AgGeSeS2 (space group C2/m) by HSE12s -> calculated VBM–CBM gap 0.0 eV